Simulation summary

Calculations on orthorhombic Cs2MgAgAs (Cmcm) with r2SCAN yield a V/N of 35.5 Å3/atom.
Calculations on tetragonal Fe7Co8Te2 (P4mm) with r2SCAN yield a V/N of 13.6 Å3/atom.
Calculations on Bi4Ru3O12 (I-43d) with r2SCAN yield a V/N of 15.9 Å3/atom.
With r2SCAN, we obtain for rhombohedral Ni8GaAl (R-3m) a V/N of 10.9 Å3/atom.
Calculations on orthorhombic InHf2S4 (Cmcm) with r2SCAN yield a V/N of 21.3 Å3/atom.
With r2SCAN, we obtain for tetragonal Au4Al3 (I4/mmm) a V/N of 16.5 Å3/atom.
Calculations on tetragonal CsTi4Mo6In4 (P4/mmm) with PBEsol yield a V/N of 21.6 Å3/atom.
With r2SCAN, we obtain for Ti12Os18Ge6H (C2/m) (no spin) a V/N of 14.0 Å3/atom.
With r2SCAN, we obtain for hexagonal W35C37 (P-6m2) a V/N of 10.4 Å3/atom.
With vdW-DF3-opt2, we obtain for hexagonal Ga3Mo2S7 (P-6) a V/N of 20.6 Å3/atom.
With r2SCAN, we obtain for Lu2Cu3AlS6 (P31m) a V/N of 19.2 Å3/atom.
Calculations on Pb2Sc14N10S3 (P-6m2) with r2SCAN yield a V/N of 14.1 Å3/atom.